Computed values

When Ca2MgIn3Zn4 (space group C222) is calculated with HSE, the enthalpy of formation is -0.27 eV/atom.